compound & space group & case & method & incompressibility [GPa] \\
\hline
Li₂MgPb & Fm-3m & on the lattice of Li2CdPb & MACE-MPA-0 (machine-learned potential) & 23 \\